Simulation summary

CCSD(T)//ωB97X-D3(BJ) run on gas-phase dissociation AlMe2(iPr) → AlMe(iPr) + CH3 (remark: not checked against measurements) finished: energy required to break the bond at T = 0 K = 3.52 eV